compound  case  theory  remark  ¹⁷O NMR quadrupolar coupling parameter C_Q [MHz]
amorphous InGaZnO4 of low density (5.53 g/cm³)  O atom (bonded to 3 In at 2.03 to 2.09 Å), defect-free, quenched sample 8  HSE06 on r2SCAN geometries  such values missed their lab check; a learned potential made the glass  4.77